Computed values

DD-PBE0 on HSE06 geometries run on HfSiO4 in I41/amd, Sc on Hf's site, charge +1, spin 1, about C1 symmetry, nucleus: Si with 4 O at 1.60 to 1.71 Å, 1.71 Å from the atom with the most spin (remark: a lower, rearranged state exists) finished: site spin magnetisation (Voronoi-cell integration) = -0.012 electrons
HSE06 hybrid DFT run on 4H-SiC, substitutional Mg impurity at the Si site adjacent to a substitutional Ti impurity at the Si site, 4H polytype, charge 0, spin 1, on the quasi-cubic site of Si and the quasi-cubic site of Si, about C1 symmetry, nucleus: Si with 4 C at 1.86 to 1.88 Å, 1.86 Å from the atom with the most spin (remark: the ground state is unsure) finished: site spin magnetisation (Voronoi-cell integration) = 0.002 electrons, PAW-sphere s spin population of the atom = -0.003 electrons, p-projected spin magnetization within the atom's PAW sphere = -0.006 electrons, d-orbital spin population in the atom's PAW sphere = 0.009 electrons
DD-PBE0 on HSE06 geometries run on monoclinic HfO2 in P21/c, Lu on Hf's site next to Ta on Hf's site, charge +1, spin 1/2, about C1 symmetry, nucleus: Hf with 7 O at 2.03 to 2.29 Å, 2.14 Å from the atom with the most spin finished: site spin magnetisation (Voronoi-cell integration) = -0.014 electrons
PBEsol on HSE06 geometries run on Si, substitutional Bi atom adjacent to a substitutional Se atom, charge 0, spin 1/2, about C3v symmetry, nucleus: Si with 4 Si at 2.36 to 2.37 Å, 5.81 Å from the atom with the most spin, mean of 6 alike (remark: probably depends on the cell's size) finished: site spin magnetisation (Voronoi-cell integration) = 0.007 electrons
HSE06 hybrid DFT run on monoclinic ZrO2 in P21/c, F on O's site next to N on O's site, charge +1, spin 1/2, on the O site with 3 Zr at a mean 2.09 Å and the O site with 3 Zr at a mean 2.09 Å, about C1 symmetry, nucleus: Zr with 5 O at 2.05 to 2.22 Å, 1 N at 2.13 Å and 1 F at 2.35 Å, 2.13 Å from the atom with the most spin (remark: this charge is never the stable one) finished: site spin magnetisation (Voronoi-cell integration) = -0.005 electrons, PAW-sphere s spin population of the atom = -0.003 electrons, d-orbital spin population in the atom's PAW sphere = -0.007 electrons, N_f↑ − N_f↓ in the atom's PAW sphere = 0.001 electrons
DD-PBE0 on HSE06 geometries run on tetragonal rutile SnO2, substitutional F impurity at the O site adjacent to a substitutional Ga impurity at the Sn site, charge +1, spin 1/2, about Cs symmetry, nucleus: Sn with 6 O at 2.05 to 2.09 Å, 4.86 Å from the atom with the most spin, mean of 2 alike finished: site spin magnetisation (Voronoi-cell integration) = 0.000 electrons
PBEsol on HSE06 geometries run on zircon-type ZrSiO4, substitutional F impurity at the O site adjacent to a substitutional N impurity at the O site, charge -1, spin 1/2, about Cs symmetry, nucleus: Si with 4 O at 1.61 to 1.63 Å, 3.67 Å from the atom with the most spin, mean of 2 alike (remark: this charge is never the stable one) finished: site spin magnetisation (Voronoi-cell integration) = 0.005 electrons
PBEsol on HSE06 geometries run on zinc-blende GaP in F-43m, vacancy of Ga next to interstitial H, charge -1, spin 1/2, about Cs symmetry, nucleus: P with 3 Ga at 2.35 to 2.36 Å, with the most spin finished: site spin magnetisation (Voronoi-cell integration) = 0.415 electrons
r2SCAN on HSE06 geometries run on hafnium zirconium oxide HfZrO4 in No. 7, substitutional W impurity at the Hf site adjacent to a substitutional Y impurity at the Hf site, polar orthorhombic phase, Hf and Zr in alternate (001) planes, charge 0, spin 1/2, about C1 symmetry, nucleus: Zr with 7 O at 2.02 to 2.27 Å, 3.41 Å from the atom with the most spin finished: site spin magnetisation (Voronoi-cell integration) = 0.010 electrons
r2SCAN on HSE06 geometries run on c-In2O3, substitutional Mo impurity at the In site adjacent to a substitutional Si impurity at the In site, charge +2, spin 1, on the In site with 6 O at a mean 2.19 Å and the In site with 6 O at a mean 2.19 Å, about C1 symmetry, nucleus: Mo with 6 O at 1.92 to 2.27 Å, part of the defect and with the most spin finished: site spin magnetisation (Voronoi-cell integration) = 1.550 electrons
PBEsol on HSE06 geometries run on sinoite (Si2N2O), substitutional C impurity at the N site adjacent to N on the O site, charge +1, spin 1/2, about C1 symmetry, nucleus: Si with 1 O at 1.64 Å, 2 N at 1.70 to 1.71 Å and 1 C at 2.02 Å, 3.15 Å from the atom with the most spin finished: site spin magnetisation (Voronoi-cell integration) = 0.053 electrons
r2SCAN on HSE06 geometries run on indium phosphide InP, substitutional O impurity at the P site adjacent to H at an interstitial site, charge +1, spin 1/2, about C3v symmetry, nucleus: In with 4 P at 2.55 to 2.56 Å, 6.19 Å from the atom with the most spin, mean of 3 alike (remark: this charge is never the stable one) finished: site spin magnetisation (Voronoi-cell integration) = 0.014 electrons
PBEsol on HSE06 geometries run on wurtzite GaN in P63mc, Cd on Ga's site next to interstitial F, charge -1, spin 1/2, about C1 symmetry, nucleus: Cd with 4 N at 2.15 to 2.52 Å and 1 F at 2.37 Å, part of the defect, 2.52 Å from the atom with the most spin finished: site spin magnetisation (Voronoi-cell integration) = 0.027 electrons
HSE06 hybrid DFT run on tetragonal SrTiO3 in I4/mcm, Re on Ti's site, charge 0, spin 3/2, about C4h symmetry, nucleus: Ti with 6 O at 1.93 to 1.96 Å, 3.92 Å from the atom with the most spin, mean of 6 alike (remark: some of the distortion may be the host's own) finished: site spin magnetisation (Voronoi-cell integration) = 0.043 electrons, d-orbital spin population in the atom's PAW sphere = 0.043 electrons
PBEsol on HSE06 geometries run on gallium arsenide GaAs, substitutional Mn impurity at the Ga site, charge 0, spin 2, about C3v symmetry, nucleus: Ga with 4 As at 2.45 to 2.46 Å, 4.0 Å from the atom with the most spin, mean of 3 alike finished: site spin magnetisation (Voronoi-cell integration) = 0.006 electrons
HSE06 hybrid DFT run on hexagonal La2O3 in No. 164, substitutional Y impurity at the La site, charge -1, spin 1/2, about Cs symmetry, nucleus: La with 7 O at 2.35 to 2.83 Å, 3.83 Å from the atom with the most spin, mean of 2 alike (remark: the defect's images may have set the spin's place) finished: site spin magnetisation (Voronoi-cell integration) = 0.071 electrons, p-projected spin magnetization within the atom's PAW sphere = 0.002 electrons, d-orbital spin population in the atom's PAW sphere = 0.030 electrons, N_f↑ − N_f↓ in the atom's PAW sphere = 0.009 electrons